Calculations on an extra Mo atom in amorphous Ta3N5 (charge +6, mean over cells' lowest sites) with DFT (r2SCAN) (remark: a learned potential made the glass) yield a Bader charge of Mo of 2.37 e and a total spin moment M<sub>tot</sub> of 0.0 μB. With r²SCAN+rVV10, we obtain for the reaction Se-Se + H2O → Se-OH + H-Se of one molecule with one Se-Se bond in a-As<sub>2</sub>Se<sub>3</sub> (at one 2.37 Å bond picked as typical, with the attacked Se bonded to 1 Se and 1 As, and the leaving Se to 1 Se and 1 As at an angle of 101° to the bond, before the molecule comes) (remark: a learned potential made the glass) a net atomic charge on the attacked Se (Bader) of -0.18 e and a net Bader charge on the departing Se of -0.18 e. Calculations on a Ti atom (bonded to 4 Cl, and to O of the surface) of intact adsorbed TiCl4 on clean monoclinic HfO<sub>2</sub>(001) slab (adsorbate coverage of 0.95 per nm²) with PBEsol ΔSCF on r²SCAN+rVV10 geometries (remark: its lab check passed, but had no case like this; the surface is metastable, as it has a lower form; its calibration, in a metal, may not carry over; at best metastable, as a reacted form is lower; less sure, as electrons probably drifted into a level that the hole pulls down; less sure for a transition metal in a compound) yield an E<sub>B</sub>(Ti 2p3/2) (adsorbate-free surface E<sub>vac</sub> = 0, calibrated to one experimental line) of 463.06 eV. Calculations on the reaction Al(N(CH3)2)2(Cp)* → Al(N(CH3)2)2* + (Cp)* on Al/Ru-terminated RuAl(110) with RPBE//rev-vdW-DF2 yield a transition-state energy relative to the gas-phase reactant of -0.80 eV.